Computed values

compound & symmetry & system & functional & lattice constant a [Å] & lattice constant c [Å] & density [g/cm³] & mean distance to the nearest neighbour [Å] \\
\hline
AlHg$_2$AgTe$_4$ & #121 & under an applied pressure of 1.5 GPa & HSE06 & 6.407 & 12.46 & 6.794 & 2.682 \\